Computed values

MgPbSn2Te4 in Imma, Imma order with 46% unlike pairs by DFT (LDA) (remark: doubtful: it includes the strain energy of another functional's geometry) -> E − E(P2/m ordering) 0.129 meV per atom
ordered Hf0.5Ti0.5Te2 in P-1 by OFR2 (remark: doubtful: it includes the strain energy of another functional's geometry) -> E − E(P2/m ordering) -1.014 meV per atom
ordered Sr2AsCl0.5Br0.5 in P1 by hybrid DFT (HSE06) -> E − E(P2/m ordering) -0.449 meV per atom
SbTeSe4 in C2/c by PET-MAD-S 1.6 (machine-learned potential) (remark: doubtful: it includes the strain energy of another functional's geometry) -> E − E(P2/m ordering) -0.636 meV per atom